SiH3SiH2SiH2 adsorption on the Ru/Si-terminated CsCl-type RuSi(110) surface bearing 7.2 Cl per nm², 0.97 nm² cell
functional: rev-vdW-DF2
remark: the surface itself rearranges; the layer rearranges into a higher form than its reference, and a lower one may exist
nearest-neighbour Si_ads–Ru_surf distance: 2.49 Å
nearest-neighbour H_ads–Ru_surf distance: 1.67 Å
minimum Si(ads)-Si(surf) bond distance: 2.88 Å
longest Si-H bond length in the adsorbate: 1.76 Å
internal Si-Si bond length of the adsorbate: 2.39 Å

Al7BN8 (space group Cm), Co on B's site, an ordered alloy
functional: r²SCAN
Co local moment for q = 0 (PAW sphere): 2.85 Bohr magnetons
Co local moment for q = -1 (PAW sphere): 2.51 Bohr magnetons
Co local moment for q = -2 (PAW sphere): 1.89 Bohr magnetons

α-Al2O3 (0001), clean surface, reaction AlCl3* + NMe3(g) → AlCl3(NMe3)* at a top Al atom (originally bonded to 3 O), 1.37 nm² cell
functional: r2SCAN+rVV10
remark: not checked against measurements; a state may be metastable
reaction energy ΔE for taking up the ligand: 1.34 eV

Ca and Si co-doped wurtzite AlN (16.7% and 16.7% of cation sites, respectively), (0001) film at -3% biaxial strain, one quasi-random Al32Ca8Si8N48 cell, lowest unconstrained path found for polarization reversal in 48 formula units
functional: r²SCAN
remark: not checked against measurements
energy barrier to polarisation reversal, ΔEb: 68.3 meV per formula unit

HfO2:(La,Mo) in the polar Pca2₁ phase, on 12.5% and 6.25% of cation sites respectively, stress-free, one quasi-random Hf26La4Mo2O64 cell, single domain, axis 1 the long one and 3 along the polarization as counted from fluorite
functional: r2SCAN+rVV10
remark: not checked against measurements
e33 piezoelectric coefficient: -1.78 C/m2
e31 piezoelectric coefficient: -2.30 C/m2
e32 piezoelectric coefficient: -1.40 C/m2
e15 piezoelectric coefficient: -0.25 C/m2
e24 piezoelectric coefficient: 0.63 C/m2

amorphous In-Ga-Zn oxide (In:Ga:Zn = 3:2:1), O atom (bonded to 2 In and 2 Zn; 3.49 Å from the defect) at an O vacancy (charge 0; the missing O was bonded to 1 In, 1 Ga and 1 Zn; nearest metals Zn at 1.5 Å, Ga at 1.7 Å, In at 2.5 Å, In at 3.1 Å and Ga at 3.4 Å)
functional: LAK on r2SCAN geometries
remark: such values missed their lab check; a learned potential made the glass
¹⁷O NMR quadrupolar coupling parameter C_Q: 2.44 MHz

O vacancy with added S near the amorphous SiO2/amorphous InGaZnO4 interface, 1.3 Å into the amorphous InGaZnO4 from interface 1
functional: r²SCAN
remark: one site in one model; one charge is only metastable; the glass itself may hold the carrier; the passivant doesn't stay bonded at the defect; includes a wider rearrangement of the stack; an unsure charge correction; its depth differs with its charge; the same calculation in HSE06 missed its lab check
Et − Ev (+6/+5), a-InGaZnO4: 2.22 eV

Sb diffusion along the coincidence interface of Rh(111) with Al-terminated α-Al2O3(0001), matched at 3:1 surface cells, rotated by 30°, Al2O3 strained by -2.2% and -2.2%
functional: RPBE
remark: the same calculation in r2SCAN missed its lab check; an idealized interface; the cell's two interfaces act on each other across the thin layer
total activation energy for diffusion along [-101]: 2.14 eV
total activation energy for diffusion along [1-21]: 2.14 eV
minimum activation energy over directions, referenced to bulk diffusion: -0.97 eV
ΔQ + E_seg for the direction of lowest activation energy, with ΔQ = Qgb − Q_bulk: -1.91 eV

amorphous In-Ga-O with In:Ga = 1:2, Ga atom (bonded to 4 O; 3.16 Å from the defect) at interstitial H (charge +1; as a hydroxyl; nearest metals Ga at 2.4 Å, In at 2.6 Å, Ga at 3.1 Å, Ga at 3.2 Å and In at 3.2 Å)
functional: HSE06 on r2SCAN geometries
remark: such values missed their lab check; a learned potential made the glass; includes a lasting rearrangement of the glass
⁷¹Ga quadrupole coupling C_Q (eQV_zz/h): 14.3 MHz

ZnO, point defect Au_Zn, charge +1, Au relaxed off the site
functional: HSE06
interatomic distance from Au to each of its 2 nearest O among the neighbours of Au and of its original site: 1.97 Å
Au–O bond-stretching force constant k (2 closest O among the neighbours of Au and of its original site): 16.1 eV/Å²
Au–O distance (3rd to 4th nearest O among the neighbors of Au and of its initial site): 2.26 Å
k_stretch(Au–O) for the 3rd–4th closest O to Au among those adjacent to it or to its initial site: 2.1 eV/Å²

fluorinated (001) surface of monoclinic HfO2 with 7.6 bridging F per nm², recoil ejection of F from the surface, kick 50° from the outward normal at a random open azimuth to the F atom, which has 2 F-Hf bonds to the surface and is outermost, 1.06 nm² cell at 0 K
functional: r2SCAN+rVV10 on r2SCAN geometries
remark: not checked against measurements
energy cost of removing a neutral fluorine atom with all atomic positions fixed: 7.41 eV

Si, Sn_Si–Zn_Si complex, net spin 0 μB at charge 0 and 1 μB at charge -1
functional: r²SCAN
remark: such values missed their lab check
emission FWHM at 0 K for electron capture in charge state 0: 0.10 eV
emission FWHM at 0 K for hole capture in charge state -1: 0.07 eV

Zr3Al (space group #221), C_i–V_Zr complex
functional: RPBE
remark: not checked against measurements; probably only metastable against splitting into two defects
E_f − E_f,min for C sites, Zr-rich limit bounded by zero native defect formation energy: 2.56 eV
E_f − E_f,min for C sites, Al-rich limit bounded by zero native defect formation energy: 2.17 eV
formation energy above that of the most favorable C site, for chemical potentials at the middle of their allowed range: 2.37 eV

ferroelectric LiNbO3 (space group #161), point defect Sn_Nb
functional: r²SCAN
remark: this charge state isn't settled
tin Bader net charge at a total defect charge of +3: 2.56 e

amorphous mixed oxide of indium, gallium and zinc in the atomic proportions 1:4:1, O atom (bonded to 2 Ga and 1 Zn at 1.82 to 1.95 Å), defect-free, quenched sample 4
functional: LAK on r2SCAN geometries
remark: such values missed their lab check; a learned potential made the glass
¹⁷O NMR quadrupolar coupling parameter C_Q: 4.38 MHz

amorphous form of Ga2O3, Ga atom (bonded to 4 O; 3.48 Å from the defect) at an O vacancy holding two H (charge +2; as one H on metal and a hydroxyl; the missing O was bonded to 3 Ga; nearest metals Ga at 1.7 Å, Ga at 2.1 Å, Ga at 2.9 Å, Ga at 3.3 Å and Ga at 3.4 Å)
functional: r²SCAN
remark: not checked against measurements; a learned potential made the glass; without the cell's charged background, about 0.2 eV higher per unit of positive charge; with the core hole its sign may differ
initial-state Ga 1s binding energy relative to the average for gallium in the defect-free film: -0.04 eV
initial-state Ga 1s core-level binding energy shift relative to the same atom in the defect-free structure: 0.02 eV